First-principles data

Q: What does r²SCAN+rVV10 give for In6TeO12 (space group R-3, No. 148)?
A: The calculated direct band gap is 1.92 eV.

Task: estimate the r²SCAN, with independent particles result for Co3W2P (space group P63/mmc, No. 194).
Answer: film extinction coefficient at 365 nm 3.19 and 365 nm refractive index (RI) of the film 3.38

Q: What does r²SCAN+rVV10 give for ZrSc3O (1 1 2) (space group P4/mmm, No. 123)?
A: The surface energy γ is 1.52 J/m².

Task: estimate the r²SCANh result for Al2SbP (space group I-42d, No. 122).
Answer: calculated direct band gap 1.94 eV, calculated band gap in the presence of spin-orbit coupling 1.85 eV, density 3.51 g/cm³ and ΔE vs. competing phases 41 meV/atom

Q: What does Boltzmann equation in r²SCAN+rVV10 give for HgMg2S3 (space group Fdd2, No. 43)?
A: The κL,max/κL,min at 300 K (r2SCAN, BTE) is 1.06, the κ_lat along the lowest-conductivity axis (T = 300 K, BTE, r²SCAN) is 1.60 W/(m·K), the mean fractional phonon linewidth at T = 300 K from r²SCAN Boltzmann transport calculations is 2.47 % and the lattice thermal conductivity (κxx + κyy + κzz)/3 at 300 K (r2SCAN, BTE) is 1.65 W/(m·K).

Task: estimate the DFT-r2SCAN result for Hg2Sr3 (2 1 1) (space group P4/mbm, No. 127).
Answer: surface energy γ 0.52 J/m²

Q: What does phonons at Γ and the response to a field (r²SCAN) give for Cd3Te2S (space group Cc) (temperature: 600, bands: hse06, carriers: electrons, doping: 19)?
A: The DC dielectric constant specified in the AMSET settings is 10.6 and the effective POP energy is 24 meV.

Task: estimate the DFT-r2SCAN result for the (10-11) surface of Pr3Rh7Pd2 (space group R-3m).
Answer: surface energy γ 1.75 J/m²

Task: estimate the DFT-r2SCAN result for Pt3Ag4 (space group C2/m).
Answer: ΔHf -0.04 eV/atom

Q: What does r²SCANh give for YSbTe (space group Pnma, No. 62)?
A: The volume per atom is 28.4 Å^3/atom.

Q: What does r²SCAN+U give for Sr2GaTaO6 (space group I4/m)?
A: The calculated direct band gap is 4.61 eV.

Q: What does DFT-r2SCAN give for the (100) surface of CaNiGe2 (space group Cmcm) (no spin)?
A: The surface energy γ is 1.05 J/m².